Computed values

Compound	Symmetry	Case	Functional	Strain energy per atom [meV atom⁻¹]	Stress in shear [GPa]
InAlMgO4	R3m	applied [11-20]–[0001] shear of +4.5%	DFT (PBE)	5.088	3.135